β-ZrF4(100) slab with one ZrF4 unit added, reaction Zr(NMe2)3* + F* + HNMe2(g) → Zr(NMe2)4* + HF(g) at the added Zr atom (originally bonded to 6 F), 1.54 nm² slab cell / RPBE//r²SCAN+rVV10 (remark: not checked against measurements; a state may be metastable) / reaction energy of ligand uptake 2.06 eV
fluorinated monoclinic ZrO2(-111), with 18.0 F per nm², reaction Zr* + pyridine(g) → Zr(py)* (py = pyridine) at a top Zr atom (originally bonded to 6 F; already out on the surface, 6.4 Å from its lattice site), in a rebuilt form of the surface, 1.33 nm² cell / RPBE//r²SCAN+rVV10 (remark: not checked against measurements; includes a rearrangement of the surface; the surface has many rebuilt forms, and lower ones may exist; the surface is metastable, as it has a lower form) / reaction energy of ligand uptake -0.21 eV
α-AlF3(01-12) at its sixfold site, reaction Al(CO)* + CO(g) → Al(CO)2* at a top Al atom (originally bonded to 6 F), 1.92 nm² cell / HSE06-D3(BJ)//r²SCAN+rVV10 (remark: not checked against measurements; a state may be metastable) / reaction energy of ligand uptake 1.95 eV
bare bixbyite In2O3(111), reaction In* + iPrOH(g) → In(OiPr)* + H* (on O) at a top In atom (originally bonded to 5 O), 1.78 nm² cell / RPBE//r²SCAN+rVV10 (remark: not checked against measurements; a state may be metastable) / reaction energy of ligand uptake -0.49 eV
CoCl2(10-14) with an extra CoCl2 formula unit, reaction Co(C2H5)* + Cl* + C2H6(g) → Co(C2H5)2* + HCl(g) at the added Co atom (originally bonded to 4 Cl), 1.49 nm² slab cell / HSE06-D3(BJ)//r²SCAN+rVV10 (remark: not checked against measurements; another spin state is close in energy) / reaction energy of ligand uptake 1.71 eV
AlN(0001), with three F for every four top Al atoms, reaction Al(OCH3)2* + F* + CH3OH(g) → Al(OCH3)3* + HF(g) at a top Al atom (originally bonded to 3 N and 3 F), 1.33 nm² cell / RPBE//r²SCAN+rVV10 (remark: not checked against measurements; a state may be metastable; the polar slab has an unscreened field) / reaction energy of ligand uptake 0.52 eV
fluorinated rutile SnO2(110), with 9.3 F per nm², reaction Sn(OCH3)2* + F* + Si(CH3)3(OCH3)(g) → Sn(OCH3)3* + SiF(CH3)3(g) at a top Sn atom (originally bonded to 5 O and 1 F), 1.29 nm² cell / HSE06-D3(BJ)//r²SCAN+rVV10 (remark: not checked against measurements; a state may be metastable; sensitive to the slab's thickness; the last uptake includes an O atom's return to its site) / reaction energy of ligand uptake 0.82 eV
ZrF4 (β polymorph), (100) surface, reaction Zr* + en(g) → Zr(en)* (en = ethylenediamine) at a top Zr atom (originally bonded to 6 F), 1.54 nm² slab cell / r²SCAN+rVV10 (remark: not checked against measurements) / reaction energy of ligand uptake -2.81 eV
amorphous HfOF2 (a-HfOF2), reaction Hf(C2H5)* + F* + Zn(C2H5)2(g) → Hf(C2H5)2* + ZnF(C2H5)(g) at a top Hf atom (originally bonded to 6 F), 1.39 nm² slab cell / r²SCAN+rVV10 (remark: not checked against measurements; a state may be metastable; one site of one small amorphous model) / reaction energy of ligand uptake 0.88 eV
fluorinated α-Al2O3 (0001) surface with an F coverage of 10.2 nm⁻², reaction Al* + PEt3(g) → Al(PEt3)* at a top Al atom (originally bonded to 3 F and 3 O), rebuilt surface geometry, in-plane cell area 1.37 nm² / ωB97M-V//r²SCAN+rVV10 (remark: not checked against measurements; the surface has many rebuilt forms, and lower ones may exist) / reaction energy of ligand uptake -2.27 eV
GaF3(01-12) with an extra GaF3 formula unit, reaction Ga(OCH3)2* + F* + CH3OH(g) → Ga(OCH3)3* + HF(g) at the added Ga atom (originally bonded to 6 F), 2.01 nm² slab cell / HSE06-D3(BJ)//r²SCAN+rVV10 (remark: not checked against measurements) / reaction energy of ligand uptake -0.13 eV
ScF3(100) at its fivefold site, reaction Sc(NMe3)* + NMe3(g) → Sc(NMe3)2* at a top Sc atom (originally bonded to 5 F), 1.62 nm² slab cell / ωB97M-V//r²SCAN+rVV10 (remark: not checked against measurements; a state may be metastable; includes a rearrangement of the surface) / reaction energy of ligand uptake 0.49 eV